TaO(AsO4) (Pnma) by r2SCAN+rVV10 → total magnetic moment per atom 0.00 Bohr magnetons per atom
Sc5O5N (C2/m) by phonons alone in r2SCAN, at 300 K → electron MFP at 300 K from r²SCAN 8.6 nm